Crystal  Symmetry  System  Functional  Remark  Result
SrMgZn2Ge2  P-3m1, trigonal  under biaxial strain of -2.4% in the (0001) plane  hybrid DFT (HSE06)  -  electronic density of states near the Fermi level (within about 0.2 eV) 0.096 states/eV per atom; strain-induced change in total energy 12.90 meV atom⁻¹; average in-plane stress (tensile positive) -4.311 GPa
RbCO3  R-3c  -  DFT-PBEsol  doubtful: the average over energy may be far from the value at the Fermi level itself, and can even change the other way  electronic density of states near the Fermi level (within about 0.2 eV) 1.099 states/eV per atom
dinickel boride  I4/mcm, tetragonal  +2.4% strain along [001], no Poisson relaxation  AM05  -  electronic density of states near the Fermi level (within about 0.2 eV) 0.607 states/eV per atom
PdAuZn  Cm, monoclinic  under biaxial strain of -0.75% in the (001) plane  DFT-PBEsol  -  electronic density of states near the Fermi level (within about 0.2 eV) 0.220 states/eV per atom; strain-induced change in total energy 1.150 meV atom⁻¹; average in-plane stress (tensile positive) -1.696 GPa